Compound; Space group; System; Method; Remark; Result
orthorhombic BaGa₂Si₂; Cmcm, orthorhombic; neutral vacant silicon site (Va_Si), 30-site supercell, all Δμ = 0 relative to the elemental phases; SevenNet-l3i5 (machine-learned potential); -; defect formation energy 0.7 eV
rhombohedral CsRbAuCl; R3m, rhombohedral; substitutional barium impurity at the rubidium site (Ba_Rb), 1 out of 7; HSE06; -; "theoretical widest gap near the Fermi level 3.212 eV; theoretical gap between filled and empty levels 0.000 eV"
orthorhombic Na₃LiO₄; Amm2, orthorhombic; -; SCAN+rVV10; -; theoretical band gap 2.9 eV
Ca2HfZrSb4; P2/m; neutral Ca vacancy (site 1 of 2), 32-atom cell, from the pure elements; MS-PBEl; doubtful: it includes the strain energy of another functional's geometry; defect formation energy 3.0 eV
hexagonal RbZnP; P6₃/mmc, hexagonal; (11-20) facet, 8.1 Å thick film; PBEsol; -; ionization potential 3.6 eV
Y3Si; -; (010) film, about 14 Å thick, with Lu for the outermost Y; r2SCAN; -; work function 3.2 eV
tetragonal InGaAs₂; I-42d, tetragonal; (110) facet, 12.5 Å thick film; PBEsol; -; ionization potential 4.9 eV
BeZnSiGeAs4; I-4; -; r2SCAN; -; elastic Debye temperature 399.7 K
monoclinic Mg₂Pd₅Au₅; C2/m, monoclinic; neutral vacant gold site (Va_Au) (next to 2 Au, 4 Mg and 6 Pd), 36-site supercell, all Δμ = 0 relative to the elemental phases; r2SCAN; -; defect formation energy 1.4 eV
RbIn3; I-4m2; -; PET-MAD-S 1.6 (machine-learned potential); -; volume 34 Å³ per atom
orthorhombic Co₂Pt₃; Fmmm, orthorhombic; -; r2SCAN; -; "longitudinal speed of sound in a polycrystal 4.646 km/s; transverse speed of sound in a polycrystal 2.405 km/s; elastic Debye temperature 334.6 K"
ScAu4; I4/m; -; PBEsol; -; volume 17 Å³ per atom